Computed values

revPBE+SOC run on Pt2Si3 (space group P63/mmc) finished: electronic density of states near the Fermi level (within about 0.2 eV) = 0.305 states/eV per atom
DFT-PBE run on TiN (space group Fm-3m), on the lattice of TiC finished: electronic density of states near the Fermi level (within about 0.2 eV) = 0.466 states/eV per atom, average band velocity magnitude at EF = 6.537 10⁵ m/s